the aqueous cleavage of the Si-C bond of Si(OH)3-CH2Si(OH)3 (a cluster model of SiC or SiCO) by F⁻, 3 further explicit waters, etchant at 1 mol/L, associative path / ωB97M-V/SMD//B3LYP-D4 (remark: this method missed its lab check) / Gibbs energy of activation at 25 °C taken as the largest increase from the reactants or any preceding minimum: 125.1 kJ mol⁻¹ / log10 of the pseudo-first-order Eyring rate constant per bond in s⁻¹ at 25 °C and 1 mol/L etchant: -9.1 / log10 of the dilute-limit bimolecular TST rate constant per bond in M⁻¹ s⁻¹ at 25 °C: -9.1
the aqueous cleavage of the Si-O bond of Si(OH)3-OH by water (helped by H2SO4), 3 further explicit waters, etchant at 1 mol/L, its parts already together, associative path / r2SCAN-D4/SMD//B3LYP-D4 (remark: this method missed its lab check) / Gibbs energy of activation at 25 °C taken as the largest increase from the reactants or any preceding minimum: 59.1 kJ mol⁻¹ / log10 of the reaction rate per bond in 1/s from the Eyring equation at 25 °C with the preassociated etchant complex at 1 M: 2.4
aqueous-phase oxidation by H2O2 of the Si-H bond in silicon modeled as a Si(SiH3)3-H cluster, no further explicit waters, etchant at 1 mol/L, one-step oxidation / DLPNO-CCSD(T)/CBS//B3LYP-D4 plus ωB97M-V/SMD solvation (remark: this method missed its lab check; a closed shell was kept, though an open one is lower; B3LYP-D4 and ωB97M-V disagree, so the saddle may be misplaced) / Gibbs energy of activation at 25 °C taken as the largest increase from the reactants or any preceding minimum: 136.0 kJ mol⁻¹ / log10 of the pseudo-first-order Eyring rate constant per bond in s⁻¹ at 25 °C and 1 mol/L etchant: -11.0
Si–N bond cleavage in the silicon nitride cluster model Si(NHSiH3)(NH2)2-NH2 by HF with HCl in aqueous solution, 3 further explicit waters, etchant at 1 mol/L, its parts already together, associative path / r2SCAN-D4/SMD//B3LYP-D4 (remark: this method missed its lab check; ωB97M-V's Si-N barriers are far below those from measured etch rates) / Gibbs energy of activation at 25 °C taken as the largest increase from the reactants or any preceding minimum: 31.9 kJ mol⁻¹ / log10 of the reaction rate per bond in 1/s from the Eyring equation at 25 °C with the preassociated etchant complex at 1 M: 7.2
wet-etch step in which aqueous HF cleaves the Si-H bond on silicon (modeled as the cluster SiH(SiH3)2-H), 6 further explicit waters, etchant at 1 mol/L, associative path / ωB97M-V/C-PCM//B3LYP-D4 (remark: this method missed its lab check) / Gibbs energy of activation at 25 °C taken as the largest increase from the reactants or any preceding minimum: 92.2 kJ mol⁻¹ / log10 of the pseudo-first-order Eyring rate constant per bond in s⁻¹ at 25 °C and 1 mol/L etchant: -3.4
the aqueous cleavage of the Si-N bond of Si(OPO(OH)2)(OH)2-NHSiH3 (a cluster model of nitride in phosphoric acid) by HO2⁻ (keeping its O-O bond), 3 further explicit waters, etchant at 1 mol/L, associative path / ωB97M-V/C-PCM//B3LYP-D4 (remark: this method missed its lab check; ωB97M-V's Si-N barriers are far below those from measured etch rates) / Gibbs energy of activation at 25 °C taken as the largest increase from the reactants or any preceding minimum: 69.5 kJ mol⁻¹ / log10 of the pseudo-first-order Eyring rate constant per bond in s⁻¹ at 25 °C and 1 mol/L etchant: 0.6
aqueous-phase scission of the indium–nitrogen bond in In(OH)2(H2O)-NH2 (a molecular model for InN) by HBr, 3 further explicit waters, etchant at 1 mol/L, its parts already together, a path on which the metal first binds the new group / r2SCAN-D4/SMD//B3LYP-D4 (remark: this method missed its lab check; the metal has fewer neighbors than in many solids, so may react far more easily than its film; the metal may hold too few waters; ωB97M-V's barriers on metals are below measured ones) / Gibbs energy of activation at 25 °C taken as the largest increase from the reactants or any preceding minimum: 48.5 kJ mol⁻¹ / log10 of the reaction rate per bond in 1/s from the Eyring equation at 25 °C with the preassociated etchant complex at 1 M: 4.3
oxidation of the silicon–hydrogen bond of SiH(OH)2-H with H2O2 in aqueous medium, 3 further explicit waters, etchant at 1 mol/L, an alternative to the lowest path found, multistep oxidation / PBE0-D3(BJ)/SMD//B3LYP-D4 (remark: this method missed its lab check) / Gibbs energy of activation at 25 °C taken as the largest increase from the reactants or any preceding minimum: 105.8 kJ mol⁻¹
aqueous-phase scission of the hafnium–oxygen bond in Hf(OH)F2-OHf(OH)3 (a molecular model for HfO2) by the F⁻ ion, 3 further explicit waters, etchant at 1 mol/L, a path on which the metal first binds the new group / ωB97M-V/C-PCM//B3LYP-D4 (remark: this method missed its lab check; the metal has fewer neighbors than in many solids, so may react far more easily than its film; the metal may hold too few waters; ωB97M-V's barriers on metals are below measured ones; forms with a further bridge, which can be much lower, were left out) / Gibbs energy of activation at 25 °C taken as the largest increase from the reactants or any preceding minimum: 86.9 kJ mol⁻¹ / log10 of the pseudo-first-order Eyring rate constant per bond in s⁻¹ at 25 °C and 1 mol/L etchant: -2.4
aqueous oxidation of the Si-As bond of SiH2(OH)-AsH2 (a cluster model of arsenic-doped silicon) by peracetic acid with HF, 3 further explicit waters, etchant at 1 mol/L, its parts already together, an alternative to the lowest path found, multistep oxidation / ωB97M-V/SMD//B3LYP-D4 (remark: this method missed its lab check; rough, as a constrained structure stands in for a saddle) / Gibbs energy of activation at 25 °C taken as the largest increase from the reactants or any preceding minimum: 90.3 kJ mol⁻¹
the aqueous cleavage of the Ge-Si bond of GeH3-SiH3 (a cluster model of SiGe) by acid hydrolysis with H3O⁺, 3 further explicit waters, etchant at 1 mol/L, direct path with no adduct / DLPNO-CCSD(T)/CBS//B3LYP-D4 plus ωB97M-V/SMD solvation (remark: this method missed its lab check; ωB97M-V's barriers for Ge and SiGe are far above those from measured etch rates) / Gibbs energy of activation at 25 °C taken as the largest increase from the reactants or any preceding minimum: 215.3 kJ mol⁻¹ / log10 of the pseudo-first-order Eyring rate constant per bond in s⁻¹ at 25 °C and 1 mol/L etchant: -24.9
wet-etch step in which F⁻, with NH4⁺ present, breaks the Si-Si bond of Si(OH)F-Si on an edge of a ten-atom silicon cluster terminated by H (cluster model of the (100) Si face), in aqueous solution, 3 further explicit waters, etchant at 1 mol/L, its parts already together, associative path / r2SCAN-D4/SMD//B3LYP-D4 (remark: this method missed its lab check) / Gibbs energy of activation at 25 °C taken as the largest increase from the reactants or any preceding minimum: 29.9 kJ mol⁻¹ / log10 of the reaction rate per bond in 1/s from the Eyring equation at 25 °C with the preassociated etchant complex at 1 M: 7.6
aqueous-phase scission of the germanium–oxygen bond in GeH(SiH3)2-OH (a molecular model for SiGe) by HF, 3 further explicit waters, etchant at 1 mol/L, associative path / PBE0-D3(BJ)/SMD//B3LYP-D4 (remark: this method missed its lab check) / Gibbs energy of activation at 25 °C taken as the largest increase from the reactants or any preceding minimum: 61.9 kJ mol⁻¹ / log10 of the pseudo-first-order Eyring rate constant per bond in s⁻¹ at 25 °C and 1 mol/L etchant: 2.0
the aqueous cleavage of the Si-Ge bond of SiH2(GeH3)-GeH3 (a cluster model of SiGe) by OH⁻, 6 further explicit waters, etchant at 1 mol/L, an alternative to the lowest path found, direct path with no adduct / ωB97M-V/SMD//B3LYP-D4 (remark: this method missed its lab check; ωB97M-V's barriers for Ge and SiGe are far above those from measured etch rates) / Gibbs energy of activation at 25 °C taken as the largest increase from the reactants or any preceding minimum: 58.4 kJ mol⁻¹
aqueous-phase scission of the zinc–sulfur bond in Zn(OH)(H2O)2-SH (a molecular model for ZnS) by HCl, 3 further explicit waters, etchant at 1 mol/L, its parts already together, an alternative to the lowest path found, a path on which the metal first binds the new group / LC-ωPBE-D3(BJ)/SMD//B3LYP-D4 (remark: this method missed its lab check; the metal has fewer neighbors than in many solids, so may react far more easily than its film; the metal may hold too few waters; ωB97M-V's barriers on metals are below measured ones) / Gibbs energy of activation at 25 °C taken as the largest increase from the reactants or any preceding minimum: 68.7 kJ mol⁻¹
reaction of the HF2⁻ anion with SiF3–OSi(OH)3 (model compound for SiO2) that cleaves the Si–O linkage in water, no further explicit waters, etchant at 1 mol/L, associative path / PBE0-D3(BJ)/SMD//B3LYP-D4 (remark: this method missed its lab check; with so few waters the barrier may be far off) / Gibbs energy of activation at 25 °C taken as the largest increase from the reactants or any preceding minimum: 60.5 kJ mol⁻¹ / log10 of the pseudo-first-order Eyring rate constant per bond in s⁻¹ at 25 °C and 1 mol/L etchant: 2.2
Ge-Ge bond cleavage by F⁻ in the germanium cluster model Ge(GeH3)(OH)2-GeH3 in water, 6 further explicit waters, etchant at 1 mol/L, an alternative to the lowest path found, direct path with no adduct / PBE0-D3(BJ)/SMD//B3LYP-D4 (remark: this method missed its lab check; ωB97M-V's barriers for Ge and SiGe are far above those from measured etch rates) / Gibbs energy of activation at 25 °C taken as the largest increase from the reactants or any preceding minimum: 110.6 kJ mol⁻¹
wet-etch step in which H2O2 cleaves the Sc-N bond of ScF2(H2O)-NHSc(OH)2(H2O), a cluster representing ScN, in water without breaking its own O-O bond, 3 further explicit waters, etchant at 1 mol/L, an alternative to the lowest path found, a path on which the metal first binds the new group / LC-ωPBE-D3(BJ)/SMD//B3LYP-D4 (remark: this method missed its lab check; the metal has fewer neighbors than in many solids, so may react far more easily than its film; the metal may hold too few waters; ωB97M-V's barriers on metals are below measured ones; forms with a further bridge, which can be much lower, were left out) / Gibbs energy of activation at 25 °C taken as the largest increase from the reactants or any preceding minimum: 55.0 kJ mol⁻¹
aqueous-phase scission of the silicon–oxygen bond in Si(OSiH3)F2-OSiH3 (a molecular model for SiO2) by H3PO4, 2 further explicit waters, etchant at 1 mol/L, associative path / r2SCAN-D4/SMD//B3LYP-D4 (remark: this method missed its lab check) / Gibbs energy of activation at 25 °C taken as the largest increase from the reactants or any preceding minimum: 60.8 kJ mol⁻¹ / log10 of the pseudo-first-order Eyring rate constant per bond in s⁻¹ at 25 °C and 1 mol/L etchant: 2.1
reaction of the HF2⁻ anion with GeH2(SiH3)–SiH3 (model compound for SiGe) that cleaves the Ge–Si linkage in water, 2 further explicit waters, etchant at 1 mol/L, direct path with no adduct / r2SCAN-D4/SMD//B3LYP-D4 (remark: this method missed its lab check; ωB97M-V's barriers for Ge and SiGe are far above those from measured etch rates) / Gibbs energy of activation at 25 °C taken as the largest increase from the reactants or any preceding minimum: 153.7 kJ mol⁻¹ / log10 of the pseudo-first-order Eyring rate constant per bond in s⁻¹ at 25 °C and 1 mol/L etchant: -14.1
reaction of the OH⁻ anion with Sn(OH)F2–OSn(OH)3 (model compound for SnO2) that cleaves the Sn–O linkage in water, 3 further explicit waters, etchant at 1 mol/L, hydrolysis / LC-ωPBE-D3(BJ)/SMD//B3LYP-D4 (remark: this method missed its lab check; the metal has fewer neighbors than in many solids, so may react far more easily than its film; the metal may hold too few waters; ωB97M-V's barriers on metals are below measured ones; forms with a further bridge, which can be much lower, were left out) / Gibbs energy of activation at 25 °C taken as the largest increase from the reactants or any preceding minimum: 56.0 kJ mol⁻¹ / log10 of the pseudo-first-order Eyring rate constant per bond in s⁻¹ at 25 °C and 1 mol/L etchant: 3.0
aqueous-phase scission of the cadmium–tellurium bond in Cd(OH)(H2O)2-TeH (a molecular model for CdTe) by H3PO4, 3 further explicit waters, etchant at 1 mol/L, a path on which the metal first binds the new group / LC-ωPBE-D3(BJ)/SMD//B3LYP-D4 (remark: this method missed its lab check; the metal has fewer neighbors than in many solids, so may react far more easily than its film; the metal may hold too few waters; ωB97M-V's barriers on metals are below measured ones) / Gibbs energy of activation at 25 °C taken as the largest increase from the reactants or any preceding minimum: 56.1 kJ mol⁻¹ / log10 of the pseudo-first-order Eyring rate constant per bond in s⁻¹ at 25 °C and 1 mol/L etchant: 3.0
aqueous-phase scission of the aluminum–oxygen bond in Al(OH)2(H2O)-OAl(OH)2(H2O) (a molecular model for Al2O3) by HCl, 3 further explicit waters, etchant at 1 mol/L, its parts already together, a path on which the metal first binds the new group / ωB97M-V/C-PCM//B3LYP-D4 (remark: this method missed its lab check; the vibrations don't confirm a saddle; the metal has fewer neighbors than in many solids, so may react far more easily than its film; the metal may hold too few waters; ωB97M-V's barriers on metals are below measured ones; forms with a further bridge, which can be much lower, were left out) / Gibbs energy of activation at 25 °C taken as the largest increase from the reactants or any preceding minimum: 54.7 kJ mol⁻¹ / log10 of the reaction rate per bond in 1/s from the Eyring equation at 25 °C with the preassociated etchant complex at 1 M: 3.2
aqueous cleavage of the Ge-Ge bond of GeH2-Ge on an edge of a ten-atom cage cut from germanium and capped with H, as on a (100) face (a cluster model of germanium) by water, 3 further explicit waters, in pure water, direct path with no adduct / LC-ωPBE-D3(BJ)/SMD//B3LYP-D4 (remark: this method missed its lab check; rough, as its top isn't a saddle; ωB97M-V's barriers for Ge and SiGe are far above those from measured etch rates) / Gibbs energy of activation at 25 °C taken as the largest increase from the reactants or any preceding minimum: 189.1 kJ mol⁻¹ / log10 k (Eyring, per bond, k in s⁻¹, 25 °C, pure water): -20.3
Ge–O bond cleavage in Ge(OH)F2-OSiH3 (a cluster model of SiGe oxide) by HCl in aqueous solution, 3 further explicit waters, etchant at 1 mol/L, its parts already together, associative path / r2SCAN-D4/SMD//B3LYP-D4 (remark: this method missed its lab check; another path, with a much lower barrier, may be taken instead) / Gibbs energy of activation at 25 °C taken as the largest increase from the reactants or any preceding minimum: 34.3 kJ mol⁻¹ / log10 of the reaction rate per bond in 1/s from the Eyring equation at 25 °C with the preassociated etchant complex at 1 M: 6.8
aqueous cleavage of the Si-O bond of Si(OH)-O at a corner of the cube Si8O12, whose other corners bear H (a cluster model of SiO2) by HF2⁻, 3 further explicit waters, etchant at 1 mol/L, associative path / ωB97M-V/C-PCM//B3LYP-D4 (remark: this method missed its lab check) / Gibbs energy of activation at 25 °C taken as the largest increase from the reactants or any preceding minimum: 54.9 kJ mol⁻¹
aqueous reaction of NH3 with Si(NH2)3–NH2 (a molecular model of silicon nitride) to cleave the Si–N linkage, 3 further explicit waters, etchant at 1 mol/L, associative path / r2SCAN-D4/SMD//B3LYP-D4 (remark: this method missed its lab check; ωB97M-V's Si-N barriers are far below those from measured etch rates) / Gibbs energy of activation at 25 °C taken as the largest increase from the reactants or any preceding minimum: 52.7 kJ mol⁻¹ / log10 of the pseudo-first-order Eyring rate constant per bond in s⁻¹ at 25 °C and 1 mol/L etchant: 3.6
attack of H3PO4 on SiF3-OSn(OH)3 (a cluster representing tin silicate) that breaks the Si–O bond in water, 3 further explicit waters, etchant at 1 mol/L, associative path / LC-ωPBE-D3(BJ)/SMD//B3LYP-D4 (remark: this method missed its lab check; the metal has fewer neighbors than in many solids, so may react far more easily than its film; the metal may hold too few waters; forms with a further bridge, which can be much lower, were left out) / Gibbs energy of activation at 25 °C taken as the largest increase from the reactants or any preceding minimum: 35.7 kJ mol⁻¹ / log10 of the pseudo-first-order Eyring rate constant per bond in s⁻¹ at 25 °C and 1 mol/L etchant: 6.5
reaction Ge(GeH3)(SiH3)2-H + F⁻ (Ge-H cleavage, aqueous, SiGe cluster model), 3 further explicit waters, etchant at 1 mol/L, direct path with no adduct / ωB97M-V/SMD//B3LYP-D4 (remark: this method missed its lab check; ωB97M-V's barriers for Ge and SiGe are far above those from measured etch rates) / Gibbs energy of activation at 25 °C taken as the largest increase from the reactants or any preceding minimum: 181.4 kJ mol⁻¹ / log10 of the pseudo-first-order Eyring rate constant per bond in s⁻¹ at 25 °C and 1 mol/L etchant: -19.0 / log10 of the dilute-limit bimolecular TST rate constant per bond in M⁻¹ s⁻¹ at 25 °C: -19.0
the aqueous cleavage of the Ge-Si bond of GeH(SiH3)(OH)-SiH3 (a cluster model of SiGe) by water (helped by NH3), 3 further explicit waters, etchant at 1 mol/L, associative path / ωB97M-V/C-PCM//B3LYP-D4 (remark: this method missed its lab check; ωB97M-V's barriers for Ge and SiGe are far above those from measured etch rates) / Gibbs energy of activation at 25 °C taken as the largest increase from the reactants or any preceding minimum: 127.6 kJ mol⁻¹ / log10 of the pseudo-first-order Eyring rate constant per bond in s⁻¹ at 25 °C and 1 mol/L etchant: -9.6
the aqueous cleavage of the Si-Si bond of SiH(NH2)2-SiH3 (a cluster model of silicon-rich nitride) by water, 3 further explicit waters, in pure water, associative path / PBE0-D3(BJ)/SMD//B3LYP-D4 (remark: this method missed its lab check) / Gibbs energy of activation at 25 °C taken as the largest increase from the reactants or any preceding minimum: 65.1 kJ mol⁻¹ / log10 k (Eyring, per bond, k in s⁻¹, 25 °C, pure water): 1.4
the aqueous cleavage of the Si-N bond of Si(NH2)3-NHSi(OH)3 (a cluster model of silicon nitride) by HF with H3O⁺, 3 further explicit waters, etchant at 1 mol/L, its parts already together, associative path / ωB97M-V/C-PCM//B3LYP-D4 (remark: this method missed its lab check; probably overstates the barrier, as another protonated group would leave first; ωB97M-V's Si-N barriers are far below those from measured etch rates) / Gibbs energy of activation at 25 °C taken as the largest increase from the reactants or any preceding minimum: 68.0 kJ mol⁻¹ / log10 of the reaction rate per bond in 1/s from the Eyring equation at 25 °C with the preassociated etchant complex at 1 M: 0.9